Formula, Symmetry, Case, expt., Theory, Remark, Result
Si3C2Ge, Imm2, "(100) surface, 6.5 Å film", -, PBE, -, surface energy 1.37 J/m2
Mg4SnSi3N8, P3m1, -, -, PBEsol, -, density 3.700 g/cm³; mean distance to the nearest neighbour 1.827 Å; lattice constant a 6.331 Å; lattice constant c 5.330 Å; mean distance from Si to its nearest neighbour 1.650 Å; mean distance from Sn to its nearest neighbour 1.977 Å
Ga2AlInO6, R3, -, -, r2SCAN, -, energy of formation -2.32 eV/atom
AlSb, F-43m, "(110) surface, 13.2 Å film", "ionisation energy 5.22 eV (single crystal, (110) face, 2e+17 carriers per cm³, 300 K, p-type, photoemission threshold)", SCAN, -, ionization energy 5.04 eV
beta-silicon carbide, -, -, "band gap 2.39 eV (3C, 298 K)", r2SCAN, -, calculated band gap 1.75 eV
orthorhombic Co₂PtAl, Pmmm, -, -, PBEsol, -, density of states within about 0.2 eV of the Fermi level 1.172 states/eV per atom; mean Fermi velocity 2.308 10⁵ m/s; spin polarisation near the Fermi level -62.98 %; shear modulus (Hill average) 86.17 GPa; Young's modulus (Hill average) 227.7 GPa; largest spin moment on one atom 1.144 μB
cubic LuAuSn, F4̄3m, -, -, PBEsol, -, density of states within about 0.2 eV of the Fermi level 0.071 states/eV per atom
orthorhombic Hf₂CN, Pmmn, -, -, PBEsol, -, volume 11.8 Å³/atom
orthorhombic ordered W₀.₂₅Mo₀.₇₅C, Imm2, "Nb_{W}, 1-in-4 replacement", -, PET-MAD-S 1.6 (machine-learned potential), -, substitution energy -0.35 eV
monoclinic GaAlSeS₂, Cm, -, -, PBE, doubtful: it includes the strain energy of another functional's geometry, energy of mixing from GaAlS3 and GaAlSe3 in the Cm structure 4.547 meV/atom
orthorhombic antimony triselenide (Sb₂Se₃), Pnma, "two-dimensional crystal, 1 layer thick", "bulk Sb2Se3 (orthorhombic, Pnma): band gap 1.2 eV (0 K, approximate)", HSE06@PBE, -, calculated band gap 1.33 eV
rutile vanadium dioxide, -, "(100) facet, film thickness 13.6 Å", bulk VO2 (P21/c): band gap 0.6 eV (298 K), revPBE, -, calculated band gap 0.00 eV